Calculated properties

| Crystal | Symmetry | Case | Theory | Remark | Result |
|---|---|---|---|---|---|
| V3Si | Pm-3n, cubic | randomly placed V vacancies, 6.2 per 100 lattice sites, i.e. 8% of the V sublattice, ferromagnetic initialization | PBEsol | - | root-mean-square displacement of the atoms from their lattice sites 0.10 Å; largest principal strain against the perfect crystal at equal volume (in any cell, uncertain by up to 2 points) 0.7 % |
| short-circuited TiN(111)/wz-Al0.67Sc0.33N(0001)/TiN(111) heterostructure with each electrode terminated by its Ti plane | - | 8 cation planes thick, ordered alloy with zigzag chains of the rarer cation, rock-salt TiN strained to fit the film, abrupt single-domain model, with Nb in place of the metal of the electrode's first plane at its top interface | r2SCAN+rVV10 | not checked against measurements; the electrode is strained by up to 5.6% | difference between the polarities in the two interfaces' mean electron barrier (polarized up minus down) -0.09 eV; energy difference between the polarities (polarized up minus down) -0.29 J/m²; voltage on the top electrode that makes both polarities equally stable (to first order) 0.13 V |
| pristine α-Al2O3(0001) | - | band of the antisymmetric C-H stretch of CH3 bonded to Si (mixed with the antisymmetric C-H stretch of CH3 bonded to N; 4 modes per cell) at the reacting site after the step SiMe2(NMe2)2 → SiMe2(NMe2)* + NMe2*, lateral cell size 1.4 nm² | r2SCAN+rVV10 | not checked against measurements; other bonds also changed, which the equation doesn't show; the product may have lower forms | infrared intensity (per cell, field normal to the surface) 11 km/mol |
| WC | P-6m2, hexagonal | Au incorporated on the W sublattice, element-rich limits at μi = μi(pure element) or where a vacancy formation energy reaches zero, other compounds neglected | optB86b-vdW on r2SCAN geometries | not checked against measurements | solution energy (W-rich, Au from bulk Au) 5.47 eV; solution energy (C-rich, Au from bulk Au) 4.97 eV |
| non-crystalline In–Ga–Zn oxide with [In]:[Ga]:[Zn] = 1:4:1 | - | O atom (bonded to 3 Ga; 3.35 Å from the defect) at interstitial H (charge -1; as H on metal; nearest metals Ga at 1.6 Å, Ga at 1.8 Å, Zn at 2.8 Å, Ga at 3.1 Å and In at 3.2 Å) | r2SCAN | not checked against measurements; a learned potential made the glass; usually not the lowest form at this charge; without the cell's charged background, about 0.2 eV higher per unit of positive charge; with the core hole its sign may differ | initial-state O 1s binding-energy shift (relative to its element's mean in the defect-free film) 0.39 eV; initial-state O 1s binding-energy shift (relative to the same atom without the defect) -0.50 eV |
| InGaZnO4 | P2/m, monoclinic | Ga monovacancy adjacent to Al incorporated on the Zn sublattice, no cation disorder, net spin moment per supercell 1 μB in charge state +1 and 0 μB in charge state 0 | HSE06 | one charge is never the lowest (negative U); the carrier changes its orbital on the way; from an extrapolated curve; such barriers missed their lab check, and real ones can be far lower | classical capture barrier from the configuration-coordinate curves (hole capture at charge 0) 0.01 eV |
| layered hexagonal (held flat) ZnO with Li on 4.17% of the cation sites and Al on 4.17% of the cation sites | - | stress-free, one quasi-random Zn44Li2Al2O48 cell | r2SCAN+rVV10 | not checked against measurements | energy relative to the wurtzite phase 96.3 meV per formula unit |
| the aqueous cleavage of the Si-H bond of Si(SiH3)3-H (a cluster model of silicon) by OH⁻ | - | 1 further explicit water, etchant at 1 mol/L, an alternative to the lowest path found, associative path | DLPNO-CCSD(T)/CBS//B3LYP-D4 plus ωB97M-V/SMD solvation | this method missed its lab check; with so few waters the barrier may be far off | Gibbs energy barrier at 25 °C (largest rise from the reactants or any minimum reached first) 66.8 kJ/mol |
| gas-phase dissociative ionization e⁻ + Ru(acac)2(cod) → Ru(acac)(cod)⁺ + acac + 2 e⁻ | - | acac: acetylacetonato, cod: 1,5-cyclooctadiene | r2SCAN-D4//ωB97X-D3(BJ) | not checked against measurements | thermochemical threshold energy at 0 K 9.26 eV |
| rutile TiO2 | P42/mnm, tetragonal | F incorporated on the O sublattice adjacent to F incorporated on the O sublattice, charge 0, spin 1, about C2 symmetry, nucleus: F with 3 Ti at 2.12 to 2.14 Å, part of the defect, 4.06 Å from the atom with the most spin, mean of 2 alike | HSE06 | in a test radical the isotropic part was over 25% off the all-electron value | isotropic ¹⁹F hyperfine coupling a -0.01 MHz; axial ¹⁹F hyperfine coupling b (A∥ = a + 2b) 0.49 MHz |
| amorphous ternary oxide containing indium and gallium in a mole ratio of 2 to 1 | - | Ga atom (neighbours O at 1.83, 1.91 and 1.92 Å; H at 1.53 Å; nearest metal Ga at 3.16 Å; 1.53 Å from the defect) at an O vacancy with one H 4.1 Å away (charge -1; as H on metal; the missing O was bonded to 1 In and 2 Ga; the metals nearest to the vacant site are In at 1.6 Å, In at 1.6 Å, In at 2.9 Å, In at 3.2 Å and Ga at 3.5 Å) | r2SCAN ΔSCF | not checked against measurements; a learned potential made the glass; metals trap two of the electrons, and in HSE06 such forms are almost never as stable as charge +1; without the cell's charged background, about 0.2 eV higher per unit of positive charge | core-level Ga 2p binding-energy shift (relative to its element's mean in the defect-free film) -0.35 eV |
| 4H-SiC | P63mc, hexagonal | vanadium incorporated on the Si sublattice adjacent to a C antisite on the Si site, 4H polytype, charge 0, spin 1/2, on the quasi-cubic site of Si and the quasi-cubic site of Si, about C1 symmetry, nucleus: V with 4 C at 1.96 to 1.99 Å, part of the defect and with the most spin | DD-PBE0 on HSE06 geometries | not checked against measurements | quadrupole coupling eQVzz/h of ⁵¹V 4.61 MHz |
| unfunctionalized TiC(100) | - | ordered monolayer of the carboxylic acid C5H10O2 (R-COOH → RCOO* + ½ H2, R = butyl), molecular coverage 3.57 nm⁻², 1 per periodic cell | BEEF-vdW on rev-vdW-DF2 geometries | this kind of calculation missed its lab check; such changes were mostly too negative | change in work function on coating -0.19 eV |
| SiH3Cl* on CsCl-structured RuSi(110), Ru/Si-terminated, precovered with 14.4 Si nm⁻² | - | simulation cell of 0.97 nm² in the surface plane | rev-vdW-DF2 | - | net Bader charge on the adsorbate -0.04 e; work function change on adsorption -0.06 eV; highest harmonic wavenumber of the adsorbate 2189 cm-1 |
| Si(111), with one OH on each top Si atom | - | ordered monolayer of the aminosilane C16H37NSi (O-H* + R-SiMe2(NMe2) → O-SiMe2R* + HNMe2, R = dodecyl) | optB88-vdW on rev-vdW-DF2 geometries | this kind of calculation missed its lab check; at one density or more, includes a rearrangement of the surface | packing density with the lowest energy per molecule (out of 2.23, 2.61 and 3.13) 2.61 molecules/nm² |
| a single Ti adatom on Al(110) | - | - | transition-state theory on PBEsol with r2SCAN+rVV10's prefactor | the same calculation in r2SCAN+rVV10 missed its lab check on barriers; the adatom is metastable, as it's lower once it enters or rearranges the surface | rate per path of hopping in the second easiest direction (25 °C) 2.5e-18 s⁻¹; rate per path of hopping in the second easiest direction (100 °C) 3.3e-12 s⁻¹; rate per path of hopping in the second easiest direction (250 °C) 3.1e-05 s⁻¹; rate per path of hopping in the second easiest direction (400 °C) 0.23 s⁻¹ |
| Si–F bond cleavage in Si(OH)3-F by H2O in aqueous solution | - | neat H₂O, associative path, 6 added explicit H₂O | ωB97M-V/SMD//B3LYP-D4 | this method missed its lab check | Gibbs energy barrier at 25 °C (largest rise from the reactants or any minimum reached first) 67.9 kJ/mol; log10 of the Eyring rate per bond in s⁻¹ (25 °C, in pure water) 0.9 |
| gas-phase abstraction Nb((CH3)3CN)(N(CH3)2)3 + CH3 → Nb(CH3C(CH2)(CH3)N)(N(CH3)2)3 + CH4 | - | - | ωB97M-V//ωB97X-D3(BJ) | this method missed its lab check on activation energies | activation enthalpy at 298 K (from separated reactants, doublet path) 53.3 kJ/mol |
| non-crystalline In–Ga–Zn oxide with [In]:[Ga]:[Zn] = 10:1:1 | - | O atom (bonded to 4 In; 2.77 Å from the defect) at an O vacancy holding one H (charge -1; as H on metal; the missing O was bonded to 2 In and 1 Ga; nearest metals In at 1.6 Å, In at 2.1 Å, Ga at 2.4 Å, Zn at 3.6 Å and In at 3.9 Å) | r2SCAN | not checked against measurements; a learned potential made the glass; it may ionize in a larger cell; metals trap two of the electrons, and in HSE06 such forms are almost never as stable as charge +1; without the cell's charged background, about 0.2 eV higher per unit of positive charge; with the core hole its sign may differ | initial-state O 1s binding-energy shift (relative to its element's mean in the defect-free film) 0.42 eV; initial-state O 1s binding-energy shift (relative to the same atom without the defect) -0.07 eV |
| OsAl | Pm-3m, cubic | free-standing 1.91 nm thick (110) film, 9-layer slab | r2SCAN | - | relaxed interlayer spacing (layers 1 and 2 from the top) 2.120 Å; relaxed interlayer spacing (layers 2 and 3 from the top) 2.105 Å; relaxed interlayer spacing (layers 3 and 4 from the top) 2.121 Å |
| Ti(0001) (clean surface) | - | ordered monolayer of the thiol C12H26S (R-SH → RS* + ½ H2, R = dodecyl), molecular coverage 5.39 nm⁻², 2 per periodic cell | rev-vdW-DF2 | this kind of calculation missed its lab check; r2SCAN+rVV10's magnetism here may be an artefact; such changes were mostly too negative; without spin, though the layer may be magnetic | change in work function on coating -2.13 eV |
| third intermediate (INT3) in the aqueous cleavage of the Si-O bond of SiF3-OSi(OH)3, a cluster model of SiO2, by the HF2⁻ anion | - | 6 further explicit waters, etchant at 1 mol/L, associative path; at this point: adduct | ωB97M-V/SMD//B3LYP-D4 | - | Si-O Wiberg bond order (bond to the leaving group) 0.38; intrinsic atomic orbital charge on the central Si 2.00 e; intrinsic atomic orbital charge on the leaving O -0.85 e |
| gaseous N2H2 | - | name: diazene | binary-encounter-Bethe (BEB) theory on G0W0 levels//ωB97X-D3(BJ) | this method missed its lab check | peak total electron-impact ionization cross section 4.32 Å² |
| Hf0.75Zr0.25O2 with the monoclinic P21/c structure, Mg acceptors on 6.25% of the cation sublattice, O-site vacancies (3.12%) providing charge compensation | - | zero pressure, one Hf23Zr7Mg2O62 SQS | HSE06 | not checked against measurements | computed band gap (counting any defect levels) 5.3 eV |
| NbB2 | P6/mmm | In migration by the vacancy mechanism, on Nb's site, paired with a vacancy of Nb | r2SCAN | - | Bader charge of In (in the lowest state) 1.28 e; magnetic moment of In (in the lowest state) 0 μB; relaxation volume (in the lowest state) 0.2 Å³; shortest In-B distance (in the lowest state) 2.36 Å; shortest In-Nb distance (in the lowest state) 2.99 Å |
| clean (010) surface of β-Ga2O3 | - | surface Ga atom (bonded to 5 O; 1.7 Å below the adsorbate-free surface's top heavy atom) beside intact adsorbed hexafluoroacetylacetone (enol), adsorbed at a surface density of 0.73 × 10¹⁴ per cm² | r2SCAN ΔSCF on r2SCAN+rVV10 geometries | its lab check passed, but had no case like this; the surface is metastable, as it has a lower form; at best metastable, as a reacted form is lower; a bond of the surface opens | core-level Ga 2p3/2 binding-energy shift (relative to the substrate's own line) 0.03 eV; initial-state part of the Ga 2p3/2 shift (relative to the substrate's own line) 0.02 eV; final-state (screening) part of the Ga 2p3/2 shift (relative to the substrate's own line) 0.01 eV |
| non-crystalline In–Ga–Zn oxide with [In]:[Ga]:[Zn] = 2:1:3 | - | 14 O atoms (those within 4 Å of the defect) at an O vacancy (charge +2; the missing O was bonded to 3 In and 1 Zn; nearest metals In at 2.1 Å, In at 2.4 Å, In at 2.7 Å, Zn at 2.8 Å and Zn at 3.4 Å) | r2SCAN | not checked against measurements; a learned potential made the glass; includes a lasting rearrangement of the glass; without the cell's charged background, about 0.2 eV higher per unit of positive charge | mean initial-state O 1s binding-energy shift (relative to the same atoms without the defect) 0.09 eV |
| CH3OH* + Cl* → CH3O* + HCl* on Rh(211) predosed to 5.6 Cl per nm² | - | simulation cell of 1.07 nm² in the surface plane | rev-vdW-DF2 | this method missed its lab check on clean surfaces' barriers | activation barrier from the separately adsorbed reactants 1.05 eV; reverse activation barrier from the separately adsorbed products 0.16 eV |
| one Al adatom on the Cu(111) surface biaxially compressed by 1.5% | - | - | r2SCAN+rVV10 | not checked against measurements | hopping diffusion barrier in the easiest direction 0.047 eV |
| amorphous ternary oxide containing gallium and zinc in a mole ratio of 1 to 2 | - | O atom (neighbours Ga at 1.85 Å (which has 4 O), Zn at 2.02 Å (4 O), Zn at 2.03 Å (4 O), Zn at 2.20 Å (4 O); 2.89 Å from the defect) at an O vacancy (charge 0; the missing O was bonded to 2 Ga and 1 Zn; nearest metals Ga at 1.5 Å, Ga at 1.6 Å, Zn at 2.0 Å, Zn at 2.7 Å and Zn at 3.6 Å), broadening = 1 eV, energy calibrated to expt. ZnO peak | LAK with a full core hole on r2SCAN geometries | not checked against measurements; a learned potential made the glass | peak cross-section of the O K-edge absorption (1st of 3 peaks) 0.94 Mb; peak cross-section of the O K-edge absorption (2nd of 3 peaks) 0.86 Mb; peak cross-section of the O K-edge absorption (3rd of 3 peaks) 0.51 Mb |
| Al(C2H5)Cl* → AlCl* + C2H5* on Al/Ru-terminated RuAl(110) | - | - | harmonic transition-state theory on r2SCAN+rVV10//rev-vdW-DF2 | the same calculation in rev-vdW-DF2 missed its lab check on barriers; an earlier saddle may be higher; the slab's lower magnetic state isn't used | log10 of the forward rate constant in s⁻¹ (200 °C) 10.6; log10 of the forward rate constant in s⁻¹ (300 °C) 10.9; log10 of the forward rate constant in s⁻¹ (400 °C) 11.2; log10 of the backward rate constant in s⁻¹ (300 °C, per site at unit coverages) 7.9 |
| indium dangling bond with two As neighbours and one O neighbour plus an added Cl atom, near an Al2O3/InAs(001) (In-terminated) interface | - | 0.5 Å from interface 2 on the InAs side, bottom cation-terminated InAs(001) surface in contact with Al2O3 | HISS | one site in one model; the site was built around H, so may be tight; a lower structure may be missing; includes a wider rearrangement of the stack; not checked against measurements | binding energy (positive if bound) relative to a free Cl atom (charge 0 before and after) 2.88 eV |